Experiment gives SnSe (Pnma) a formation enthalpy of -21.7 kcal/mol (298 K, hot-zone calorimetry).
Task: estimate the PBEsol result for π-SnSe.
Answer: formation energy -0.42 eV/atom

Task: estimate the r2SCAN result for LaPd4Au7Hg (space group Imm2).
Answer: formation energy -0.36 eV/atom

Task: estimate the r2SCAN result for Ca2MgZn4ON4 (space group P21/m).
Answer: formation energy -0.89 eV/atom

Q: What does r2SCAN give for Mg4Rh7As6 (space group Im-3m, #229)?
A: The formation energy is -0.71 eV/atom.

Q: What does r2SCAN give for LiBeSiAsSe2 (space group C2221)?
A: The formation energy is -0.73 eV/atom.

Task: estimate the r2SCAN result for Ti2SnO5 (space group Cmcm, #63).
Answer: formation energy -2.72 eV/atom

Task: estimate the r2SCAN result for DyHg7 (space group I4/mmm, #139).
Answer: formation energy -0.19 eV/atom

When Na2O2 (P-62m) is measured, the formation enthalpy is -504.6 kJ/mol, or -1.307 eV/atom (298 K).
Task: estimate the rev-vdW-DF2 result for Na2O2 (space group P63/mmc).
Answer: formation energy -1.18 eV/atom

Task: estimate the r2SCAN result for Nb5TcNi2B6 (space group Cm, #8).
Answer: formation energy -0.67 eV/atom

Q: What does HSE06 give for CsZnP (space group I4/mmm, #139)?
A: The formation energy is -0.41 eV/atom.

Task: estimate the r2SCAN result for CuBe7B2 (space group P4mm, #99).
Answer: formation energy -0.05 eV/atom

Task: estimate the r²SCAN+rVV10 result for KMgBr3 (space group Pnma).
Answer: formation energy -1.81 eV/atom

Q: What does PBEsol give for TaWB (space group Ima2, #46)?
A: The formation energy is -0.47 eV/atom.

Task: estimate the HSE06 result for ZnThN2 (space group Cm).
Answer: formation energy -0.92 eV/atom

Q: What does HSE06 give for Ge13Se3 (space group Pmma, #51)?
A: The formation energy is -0.07 eV/atom.

Q: What does r2SCAN give for Tl3TeO6 (space group R3)?
A: The formation energy is -0.84 eV/atom.